- CH₂F₂ adsorbed on a bare NiAl(110) slab, adsorbed as the whole molecule, 1.08 per square nanometre: r2SCAN+rVV10 (remark: this method missed its lab check) electronic adsorption energy ΔE_ads, exothermic negative -0.25 eV
- amorphous SiO2 with 4.1 OH per nm², reaction O-[C4H12NSi]* + HfCp(OMe)3 → O-Hf(C5H5)(OMe)2* + [C4H12NSi]OMe (HfCp(OMe)3 = (cyclopentadienyl)trimethoxohafnium) at a full inhibitor layer of bis(dimethylamino)dimethylsilane (bound by SiMe2(NMe2)2 + H* → SiC4H12N* + C2H7N; 2.1 per nm²), 1.45 nm² cell, gas at 10 Pa: transition-state theory on HSE06-D3(BJ)//r2SCAN+rVV10 (remark: not checked against measurements; an unconfirmed saddle; one patch of a glass that a learned potential made; the slab has a lower form; with estimated vibrations) log10[k(250 °C)/s⁻¹] for the adsorbed precursor state reacting -8.8
- nitrogen-on-oxygen substitutional defect in amorphous indium-gallium-zinc oxide (In:Ga:Zn molar ratio of 1:3:2), O site, d(Ga–O) = 1.86, 1.89 Å and d(In–O) = 2.19 Å in the defect-free cell: r2SCAN meta-GGA (remark: a learned potential made the glass; not checked against measurements, and a related check on crystals missed; the RPA puts such levels lower in energy; one site in one model; includes a lasting rearrangement of the glass) (+1/-1) CTL below the CBM 1.04 eV
- SiO2 on Si(001) (model 2), O atom (bonded to 2 Si at 1.61 to 1.65 Å with an angle of 138°; 2.4 Å from the defect's centre; 0.3 Å into the amorphous SiO2 from the interface) at an O vacancy with added H (charge 0; spin moment 1 μB; 1.1 Å into the Si from the interface) in a stack: HSE06 ΔSCF (remark: atoms' shifts narrowly missed their lab check; one small model of the interface; the mean of any spin-split line; the passivant doesn't stay bonded at the defect) EB(O 1s, with defect) − EB(O 1s, same atom without defect) -0.07 eV
- the gas-phase dissociative electron attachment e⁻ + WF2Cl2 → WFCl2⁻ + F: r2SCAN-D4//ωB97X-D3(BJ) (remark: not checked against measurements; a ground state's spin is unsure) 0 K thermochemical threshold energy 3.74 eV
- V_O near the SiO₂/4H-SiC(11̄00) interface, 0.3 Å deep in the a-SiO₂ layer measured from interface 2, bonded to 2 Si: r2SCAN meta-GGA (remark: one site in one model; one charge is only metastable; the same calculation in HSE06 missed its lab check) (+2/+1) charge transition level above the VBM of 4H-SiC -0.15 eV, (+2/0) charge transition level above the VBM of 4H-SiC -0.17 eV, (+1/0) charge transition level above the VBM of 4H-SiC -0.18 eV
- bare Mo(110), HfCl4 adsorbed on a full inhibitor layer of butylphosphonic acid (bound by BuPO3H2 → PC4H10O3* + ½ H2; 5.9 per nm²), 1.54 nm² cell, gas at 10 Pa: transition-state theory on rev-vdW-DF2//r2SCAN+rVV10 (remark: not checked against measurements; with estimated vibrations) log10 of the fractional coverage of physisorbed or chemisorbed intact molecules in equilibrium with the gas at 250 °C, not counting reactions -10.4
- gas-phase reaction SnF4(C2H4) → SnF4 + C2H4: ωB97M-V//PBE0-D3(BJ) (remark: not checked against measurements; a ligand is only loosely held) enthalpy of bond dissociation at 298 K 34.0 kJ/mol, reaction Gibbs energy, ΔrG, at T = 298 K and p = 1 bar -2 kJ/mol, reaction Gibbs energy, ΔrG, at T = 500 K and p = 1 bar -28 kJ/mol, reaction Gibbs energy, ΔrG, at T = 700 K and p = 1 bar -54 kJ/mol
- copper interstitial in amorphous Si₂N₂O, lowest-energy site per supercell, averaged over supercells: PBEsol on r2SCAN geometries (remark: not checked against measurements; a learned potential made the glass; the guest binds to a flaw of the glass in some cells) (+1/-1) CTL above the VBM 1.76 eV
- gaseous Fe(allyl)2, name: bis(allyl)iron: binary-encounter-Bethe (BEB) theory on Hartree-Fock orbitals with an ωB97M-V threshold (remark: not checked against measurements; Hartree-Fock's electronic state may differ from DFT's) maximum total ionisation cross section by electron impact 17.7 Å², electron energy at the ionization cross section maximum 79 eV
- isolated neutral Ge–Tl atom pair, most stable electronic state found: scalar-relativistic r2SCAN highest occupied orbital eigenvalue εH at 0.35 Å -3.67 eV, highest occupied orbital eigenvalue εH at 0.4 Å -4.98 eV, highest occupied orbital eigenvalue εH at 0.45 Å -2.44 eV, highest occupied orbital eigenvalue εH at 0.5 Å -2.93 eV, highest occupied orbital eigenvalue εH at 0.6 Å -2.38 eV, highest occupied orbital eigenvalue εH at 0.7 Å -2.14 eV
- clean (0001) surface of ruthenium, surface Ru atom (bonded to 9 Ru, and to C and W of the adsorbate; level with the adsorbate-free surface's top heavy atom; one of 2 alike) beside the adsorbed product of the step W(CO)5* → W(CO)4* + CO* (earlier: W(CO)6 dissociates at its bond to CO), adsorbed at a surface density of 0.99 × 10¹⁴ per cm²: PBEsol ΔSCF on r2SCAN+rVV10 geometries (remark: its lab check passed, but had no case like this; the product may have lower forms) Ru 3d5/2 binding energy (referenced to the Fermi level, calibrated to one measured line) 279.83 eV, EB(Ru 3d5/2) − EB(substrate Ru 3d5/2) -0.17 eV